DFT results

With r2SCAN+rVV10, we obtain for C2/m Sb2AsS2(20-1) on I4/mmm SrO2(001) a work of separation W_sep of 0.40 J m-2, a minimum distance across the interface d_min of 2.74 Å and a potential step due to the interface dipole of 0.44 eV.
Calculations on the Ga2AsP(001)–MoSi2 interface with r²SCAN yield an interface energy of 1.85 J m-2.
With HSE06+SOC, we obtain for the In0.0625Al0.25Ga0.6875N/Al0.6875In0.3125N interface, (0001) orientation, at the in-plane lattice constant of GaN a band offset CBM(In0.3125Al0.6875N) − CBM(In0.0625Al0.25Ga0.6875N) of -0.302 eV and a theoretical band gap Eg of In0.0625Al0.25Ga0.6875N of 3.473 eV.
With r2SCAN+rVV10 with HSE06 band edges, we obtain for Hf(0001) bonded to YF3(111) an Ec − EF at the interface of 2.87 eV.
Calculations on As in place of Si at the interface of SiO2 on Si(111), graded model (1.95×10¹⁴ per cm²) with HSE06 (remark: a nearly equal site gives another shift; includes band bending; an idealized interface; this method failed its lab check) yield a ΔV_dopant (electron energy, SiO2 − Si) of -0.76 eV.
Calculations on TiNi2Ga on α-Ga2O3(0001) with r²SCAN yield an interface energy of -0.47 J m-2.
Calculations on the hexagonal Ru(10-11)/4H SiC(11-20) interface with r2SCAN+rVV10 yield a minimum distance across the interface d_min of 2.05 Å and a potential step due to the interface dipole of 0.21 eV.
With r²SCAN, we obtain for the AlAs(001)–VIr interface an interface energy of 1.07 J m-2.
Calculations on P63/mmc K3As(10-10) on P-4m2 InGaAs2(100) [zincblende (110)] with r2SCAN+rVV10 with HSE06 band edges yield a band offset VBM(K3As) − VBM(InGaAs2) of 0.11 eV and a band offset CBM(K3As) − CBM(InGaAs2) of 0.28 eV.
With r2SCAN+rVV10, we obtain for P-4m2 CdZnTe2(100) [zincblende (110)] on P21/c Ag2SiS3(001) a work of separation W_sep of 0.34 J m-2, a minimum distance across the interface d_min of 2.66 Å and a potential step due to the interface dipole of 0.29 eV.
With r²SCAN, we obtain for ZrNi3 on SiGe(110) an interface energy of 0.35 J m-2.
Calculations on the monoclinic La2Si2O7(001)/trigonal La2O3(0001) interface with r2SCAN+rVV10 yield a work of separation W_sep of 1.22 J m-2, a minimum distance across the interface d_min of 2.17 Å and a potential step due to the interface dipole of 0.47 eV.
Calculations on R3m InSe(0001) on Pnma BiCuS2(100) with r2SCAN+rVV10 yield a work of separation W_sep of 0.29 J m-2, a minimum distance across the interface d_min of 3.46 Å and a potential step due to the interface dipole of 0.08 eV.
With dielectric-dependent PBE0, we obtain for a Ca2Sm2O5/GaN stack (remark: a learned potential made the glass; 4f levels left out) a theoretical band gap of the dielectric of 4.889 eV.
With r2SCAN with hybrid band edges, we obtain for a Zr0.8Ga0.2O1.9/4H-SiC stack (remark: a learned potential made the glass) a ΔEv (barrier for holes from 4H-SiC into Zr0.8Ga0.2O1.9) of 2.088 eV.
With r2SCAN+rVV10, we obtain for Cm AlGa3N4(010) [wurtzite (11-20)] on P-4m2 Ga2AsP(100) [zincblende (110)] a work of separation W_sep of 1.37 J m-2, a minimum distance across the interface d_min of 1.79 Å and a potential step due to the interface dipole of -0.49 eV.